When the Hf6CN5 (100) surface (C2/m, No. 12) (d_slab = 13.5 Å) is calculated with AM05 (remark: doubtful: it includes the strain energy of another functional's geometry), the surface energy is 1.57 J/m².

We ran r²SCAN on TiN (titanium mononitride) (I4/mmm, No. 139) (+3% biaxial strain in the (001) plane) and found that its density of states within about 0.4 eV of the Fermi level is 0.443 states/eV per atom.

When Ta3Nb3CN2 (P3, No. 143) is calculated with LAK, the theoretical band gap is 0.00 eV.

We ran PBE+D3(BJ) on a free-standing 2D crystal of NaBiCl4 (sodium tetrachlorobismuthate) (C2/m, No. 12) (1-layer) and found that its cleavage energy is 0.18 J/m².

We ran GFN1-xTB (tight binding) on Al4As3P (P-43m, No. 215) and found that its volume is 21.5 Å³ per atom.

When the δ′-dititanium nitride (110) surface (d_slab = 4.4 Å) is calculated with PBE (remark: doubtful: it includes the strain energy of another functional's geometry), the surface energy is 2.71 J/m².

We ran r²SCAN on a neutral Hf vacancy in HfNbCN (R3m) (28-atom cell) and found that its mean outward shift of the defect site's first shell of neighbours is 0.079 Å and its largest shift of a host atom is 0.178 Å.

When a free-standing 2D crystal of GeSb2Se4 is calculated with PBE0@PBE (remark: doubtful: the step to a band edge, which was taken from another method's bands, may not hold here), the theoretical widest gap near the Fermi level is 0.951 eV and the theoretical gap between filled and empty levels is 0.951 eV.

When WSiC2 (R3m, No. 160) is calculated with PBEsol, the density of states within about 0.2 eV of the Fermi level is 0.396 states/eV per atom and the mean Fermi velocity is 3.408 10⁵ m/s.

When the Fe(Be) defect in BeCo (Pm-3m, No. 221) (1 out of 16) is calculated with PBE, the lattice constant a is 2.607 Å, the mean distance from the doped site to its 8 nearest neighbours is 2.302 Å and the change in volume per atom is 1.792 %.

When the neutral V(N) defect (site 8 of 8) in Sn3GeSi2N8 (Pm, No. 6) (28 atoms per supercell) is calculated with LAK, the theoretical widest gap near the Fermi level is 1.140 eV and the theoretical gap between filled and empty levels is 0.000 eV.

When NaCl-type gadolinium monoantimonide is calculated with PBEsol, the mean Fermi velocity is 5.929 10⁵ m/s and the largest spin moment on one atom is 6.955 μB.